Calculated properties

formula  space group  case  theory  remark  result
MgAgSn  I4/mmm  (110) surface, 6.8 Å film  N12  -  average DOS within approximately ±0.2 eV of the Fermi level 0.522 states/eV per atom
Mn₂AlSi  P4/mmm, no. 123  (110) surface plane, film thickness 4.1 Å  r2SCAN+rVV10  -  average DOS within approximately ±0.2 eV of the Fermi level 0.684 states/eV per atom; spin polarisation in the vicinity of the Fermi level -41.98 %; largest atomic spin magnetic moment 3.371 μB
D022 vanadium trialuminide  I4/mmm, no. 139  (100) surface plane, film thickness 3.7 Å  r2SCAN  -  average DOS within approximately ±0.2 eV of the Fermi level 0.583 states/eV per atom; spin polarisation in the vicinity of the Fermi level -3.25 %; largest atomic spin magnetic moment 1.802 μB
SrAl  R3̄m, no. 166  -  r2SCAN+rVV10  -  average DOS within approximately ±0.2 eV of the Fermi level 0.516 states/eV per atom; average electron speed at the Fermi level 3.384 10⁵ m/s
La₅GaSe₄  I4/m, no. 87  (100) surface plane, film thickness 19.2 Å  HISS  -  average DOS within approximately ±0.2 eV of the Fermi level 0.330 states/eV per atom
TiCoNi2Al2  Cmmm  (010) surface, 6.2 Å film  vdW-DF2  -  average DOS within approximately ±0.2 eV of the Fermi level 0.632 states/eV per atom
WPt₃Ni  C2/c, no. 15  -  HSE06  -  average DOS within approximately ±0.2 eV of the Fermi level 0.517 states/eV per atom
LaAu₂GaSi  P4/nmm, no. 129  (100) surface plane, film thickness 8.7 Å  BLYP  -  average DOS within approximately ±0.2 eV of the Fermi level 0.589 states/eV per atom
CaScBi₂  R3̄m, no. 166  -  N12  -  average DOS within approximately ±0.2 eV of the Fermi level 0.524 states/eV per atom; average electron speed at the Fermi level 4.344 10⁵ m/s
SrCoSi  P4/nmm, no. 129  (100) surface plane, film thickness 9.7 Å  PBEsol  -  average DOS within approximately ±0.2 eV of the Fermi level 0.815 states/eV per atom
CoPdNi₂  P3m1, no. 156  (112̄0) surface plane, film thickness 6.4 Å  PBEsol  -  average DOS within approximately ±0.2 eV of the Fermi level 1.416 states/eV per atom; spin polarisation in the vicinity of the Fermi level -75.88 %; largest atomic spin magnetic moment 2.011 μB
Pd₆CuZn₂  Fmmm, no. 69  (100) surface plane, film thickness 6.0 Å  PBEsol  -  average DOS within approximately ±0.2 eV of the Fermi level 0.759 states/eV per atom
HfMoN  P4/nmm, no. 129  -  LDA  -  average DOS within approximately ±0.2 eV of the Fermi level 0.403 states/eV per atom
La₂Au₂Ga  P4/mbm, no. 127  (100) surface plane, film thickness 11.8 Å  HSE06  -  average DOS within approximately ±0.2 eV of the Fermi level 0.645 states/eV per atom
EuCuGa₃  I4mm, no. 107  (100) surface plane, film thickness 8.4 Å  HSE06  not the ground state; doubtful  average DOS within approximately ±0.2 eV of the Fermi level 0.448 states/eV per atom; spin polarisation in the vicinity of the Fermi level 21.48 %
Fe₅CoPt₄  Pmmm, no. 47  (110) surface plane, film thickness 6.5 Å  r2SCAN  doubtful: this method may have relaxed the cell to another structure than the given one  average DOS within approximately ±0.2 eV of the Fermi level 0.615 states/eV per atom; spin polarisation in the vicinity of the Fermi level -59.67 %; largest atomic spin magnetic moment 3.471 μB